Simulation summary

wurtzite AlN (P63mc), O on N's site next to Zr on Al's site, charge 0, Cs symmetry / RPBE at r²SCAN's lattice (remark: the ground state's spin is unsure) / average O–Al bond length over 2 bonds to the defect O 1.827 Å